Computed values

Q: What does GGA-PBE give for a substitutional phosphorus impurity at the carbon site in CNb2 (P-3m1) (1-in-9 replacement)?
A: The substitution energy E_sub is 1.03 eV.